{"compound": "alpha-aluminum oxide", "system": "N on the O site adjacent to Zr on the Al site, charge -1, C1 symmetry, local vibrational mode: the only one", "method": "DFT (r2SCAN)", "remark": "may lie within the host's longitudinal optical band", "kinetic energy distribution (KED) fraction for the N atom in the defect": 0.66, "modal KE fraction (Al neighbour, 1.82 Å from defect N)": 0.07, "modal KE fraction (Al neighbour, 1.85 Å from defect N)": 0.02, "vibration angle of the defect's N atom with respect to the c-axis [°]": 45}
{"compound": "wurtzite gallium(III) nitride", "space_group": "P63mc, #186", "system": "Cd on the Ga site adjacent to Si on the Ga site, charge 0, C1 symmetry, local vibrational mode: the 5th highest of 10 found about its light atoms, mostly of atoms other than the defect's Si, in a phonon gap", "method": "DFT (r2SCAN)", "remark": "the defect has a further local mode, which wasn't calculated", "mode kinetic energy fraction on N at 1.78 Å from the defect Si atom (lower value of 2 such neighbors)": 0.02}
{"compound": "zinc-blende gallium(III) phosphide", "space_group": "F-43m, #216", "system": "H interstitial defect adjacent to a H interstitial defect, charge 0, D2d symmetry, local vibrational mode: the 3rd highest of 3, mainly a rattling of the whole H2 molecule", "method": "DFT (r2SCAN)", "proportion of the vibrational mode's kinetic energy carried by one atom of the defect's hydrogen pair": 0.48, "fraction of the mode's kinetic energy on the other of the two defect H atoms": 0.48, "angle of the mode eigenvector to a ⟨100⟩ axis at the second of the defect's two hydrogen atoms [°]": 1}
{"compound": "cubic yttria", "space_group": "Ia-3, #206", "system": "Si on the Y site adjacent to a H interstitial defect, charge +2, C1 symmetry, local vibrational mode: the 7th highest of 7", "method": "DFT (r2SCAN)", "fractional contribution to the mode's kinetic energy from the largest contributor of 3 oxygen atoms 1.69 Å from the defect's silicon": 0.34, "KE(O)/KE(mode) for O at 1.69 Å from defect Si (2nd highest ratio of 3 such atoms)": 0.33, "modal KE fraction (O neighbour, 1.68 Å from defect Si)": 0.14, "kinetic energy distribution (KED) fraction for the Si atom in the defect": 0.11, "KE(O)/KE(mode) for O at 1.69 Å from defect Si (3rd highest ratio of 3 such atoms)": 0.06}
{"compound": "zinc-blende indium(III) phosphide", "system": "H interstitial defect adjacent to a H interstitial defect, charge 0, D2d symmetry, local vibrational mode: the 2nd highest of 3, mainly a rattling of the whole H2 molecule, 2-fold degenerate", "method": "DFT (r2SCAN)", "proportion of the vibrational mode's kinetic energy carried by one atom of the defect's hydrogen pair": 0.50, "fraction of the mode's kinetic energy on the other of the two defect H atoms": 0.49}
{"compound": "4H-SiC", "space_group": "P63mc", "system": "Si on C's site next to Ti on Si's site, 4H polytype, charge +3, Cs symmetry, local vibrational mode: the 6th highest of 6, mostly of atoms other than the defect's Si, in a phonon gap", "method": "DFT (r2SCAN)", "remark": "the ground state's spin is unsure", "proportion of the vibrational mode's kinetic energy localised on one silicon atom 2.45 Å from the defect's silicon": 0.02}
{"compound": "B1 magnesia", "system": "B on the Mg site adjacent to Ti on the Mg site, charge +3, Cs symmetry, local vibrational mode: the 4th highest of 4", "method": "DFT (r2SCAN)", "kinetic energy distribution (KED) fraction for the B atom in the defect": 0.59, "fractional contribution to the mode's kinetic energy from the largest contributor of 3 oxygen atoms 1.41 Å from the defect's boron": 0.08, "KE(O)/KE(mode) for O at 1.41 Å from defect B (2nd highest ratio of 3 such atoms)": 0.08, "KE(O)/KE(mode) for O at 1.41 Å from defect B (3rd highest ratio of 3 such atoms)": 0.08, "tilt of the defect B atom's oscillation direction away from ⟨111⟩ [°]": 0}
{"compound": "α-quartz germania", "system": "Hf on the Ge site adjacent to a H interstitial defect, charge +1, C1 symmetry, local vibrational mode: the 3rd highest of 3, mostly of atoms other than the defect's H, in a phonon gap", "method": "DFT (r2SCAN)", "remark": "may lie within the host's longitudinal optical band", "modal KE fraction (O neighbour, 1.01 Å from defect H)": 0.76, "fractional contribution to the mode kinetic energy from a Ge atom in the neighbourhood of the defect": 0.09, "kinetic energy distribution (KED) fraction for the H atom in the defect": 0.05}
{"compound": "ferroelectric orthorhombic hafnia", "system": "Si on the Hf site adjacent to Si on the Hf site, charge -2, C1 symmetry, local vibrational mode: the 3rd highest of 7", "method": "DFT (r2SCAN)", "modal KE fraction (O neighbour, 1.64 Å from defect Si)": 0.25, "mode kinetic energy fraction on the defect Si with the longer nearest-neighbor Si–O distance": 0.19, "modal KE fraction (O neighbour, 1.66 Å from defect Si)": 0.15, "modal KE fraction (O neighbour, 1.63 Å from defect Si)": 0.10, "modal KE fraction (O neighbour, 1.69 Å from defect Si)": 0.09, "modal KE fraction (O neighbour, 1.67 Å from defect Si)": 0.07}
{"compound": "cubic gallium(III) arsenide", "system": "N on the As site adjacent to a missing As atom, charge +1, C1 symmetry, local vibrational mode: the highest of 3, mainly a stretch of Ga-N", "method": "DFT (r2SCAN)", "remark": "the cell may be too small", "kinetic energy distribution (KED) fraction for the N atom in the defect": 0.92, "fraction of the mode's kinetic energy on a Ga atom 1.98 Å from the defect's N atom": 0.07, "tilt of the defect N atom's oscillation direction away from ⟨111⟩ [°]": 18}